HSE06 hybrid DFT predicts that the (100) surface of Ti4VBi2 in I4/mcm (10.4 Å film) has an E_vac − EF of 4.0 eV. HSE06 hybrid DFT gives the (101) facet of Au-Ag-In compound AuAgIn₄ in P4/mmm (7.6 Å slab) an E_vac − EF of 3.9 eV. r2SCAN meta-GGA predicts that the (10-10) facet of Hg-Bi compound HgBi₂ in P-3m1 (7.8 Å slab) has an E_vac − EF of 4.2 eV. HSE06 hybrid DFT predicts that the (100) facet of AuAsTe in C2/m (22.9 Å slab) (remark: doubtful: this k-mesh is coarse for a metal) has an E_vac − EF of 4.6 eV. HSE06 hybrid DFT gives the (10-10) surface of Y2ZrN3 in P-3m1 (11.6 Å film) an E_vac − EF of 3.5 eV. r2SCAN meta-GGA predicts that the (100) facet of calcium gold silicide (CaAu₂Si₂) in I4/mmm (10.8 Å slab) has an E_vac − EF of 4.3 eV. Measurements on Ti (P63/mmc) find a work function of 4.16 eV (mean of literature values). MS1 predicts that the (11-20) facet of titanium (Ti) in R-3m (7.2 Å slab) has an E_vac − EF of 3.3 eV. GGA-PBEsol gives the (010) facet of scandium cobalt selenide (Sc₇Co₂Se₂) in Imm2 (20.7 Å slab) an E_vac − EF of 3.8 eV. GGA-PBEsol predicts that the (010) facet of titanium tungsten boride (TiWB₂) in Pmc2₁ (4.5 Å slab) has an E_vac − EF of 4.5 eV. r2SCAN meta-GGA gives the (100) facet of Mo-Ni compound MoNi₅ in Cmmm (5.3 Å slab) an E_vac − EF of 4.7 eV. SOGGA predicts that the (010) facet of IrPTe in Pmn2₁ (9.8 Å slab) has an E_vac − EF of 4.7 eV. r2SCAN meta-GGA gives the (100) facet of Ir-Cu-Ga compound Ir₄CuGa₃ in I4/mmm (6.4 Å slab) an E_vac − EF of 5.0 eV. BEEF-vdW predicts that the (10-11) facet of Ba-Zn-In compound Ba₄Zn₂In in R-3m (9.8 Å slab) has an E_vac − EF of 2.4 eV. r2SCAN meta-GGA predicts that a (001) film of PdIn (about 10 Å thick, with Sn for the outermost In) has an E_vac − EF of 4.3 eV. r²SCAN+SOC gives the (100) facet of Ag-Al compound Ag₅Al₃ in C2/m (4.6 Å slab) an E_vac − EF of 4.2 eV. GGA-PBEsol predicts that the (0001) surface of V2WMo2 in R-3m (13.3 Å film) has an E_vac − EF of 4.0 eV. r2SCAN meta-GGA predicts that the (010) facet of Ag-Ga-Al compound Ag₃GaAl₂ in Pmmn (8.7 Å slab) has an E_vac − EF of 4.3 eV. DFT-LDA gives the (001) facet of vanadium(III) oxyfluoride (VOF) in P4₁2₁2 (6.1 Å slab) an E_vac − EF of 4.3 eV. r2SCAN meta-GGA predicts that a (110) thin film of Ti-Mo-Al compound Ti₂MoAl (t ≈ 14 Å, outermost Ti atoms replaced with W) has an E_vac − EF of 5.0 eV. DFT-LDA predicts that the (110) surface of Ti8C3N2 in C2/m (10.2 Å film) has an E_vac − EF of 3.2 eV. DFT-LDA predicts that the (0001) facet of Nb-W compound Nb₃W in R-3m (5.6 Å slab) has an E_vac − EF of 3.9 eV. GGA-PBEsol predicts that the (100) facet of Sc₄AsTe₃ in I4/mmm (8.5 Å slab) has an E_vac − EF of 3.3 eV. BEEF-vdW gives the (110) facet of Zr-Ru-Fe-Sn compound ZrRuFeSn in F-43m (4.4 Å slab) an E_vac − EF of 4.0 eV. r²SCAN+D3(BJ) gives the (001) surface of Ti2Sn in Cmcm (8.9 Å film) an E_vac − EF of 4.2 eV. HSE06 hybrid DFT gives the (110) facet of Hf-Ru-Zn compound Hf₄RuZn₃ in P4/mmm (11.5 Å slab) an E_vac − EF of 4.4 eV. DFT-LDA predicts that the (001) surface of SiSn in I213 (10.7 Å film, hydrogen-capped) has an E_vac − EF of 4.3 eV. r2SCAN meta-GGA gives the (100) surface of BaCa2Au2 in I4/mmm (7.2 Å film) an E_vac − EF of 2.8 eV. HSE06 hybrid DFT predicts that the (001) facet of Ca-Ir-Cu compound Ca₄IrCu in C2/c (10.6 Å slab) has an E_vac − EF of 2.7 eV. optB88-vdW predicts that the (11-20) surface of CaIn2Ge2 in P-3m1 (8.9 Å film) (remark: doubtful) has an E_vac − EF of 3.9 eV. TM gives the (110) facet of palladium nickel antimonide (PdNiSb) in F-43m (4.1 Å slab) an E_vac − EF of 4.7 eV. r2SCAN meta-GGA predicts that a (110) thin film of Ir-Co-Ni-Al compound Ir₂Co₂NiAl₅ (t_film ≈ 8 Å, surface ∥ parent {101}_tet, Si replacing the outermost Al) has an E_vac − EF of 4.6 eV. r2SCAN meta-GGA predicts that the (100) facet of Pd₃AsSe in C2/m (15.3 Å slab) has an E_vac − EF of 4.8 eV.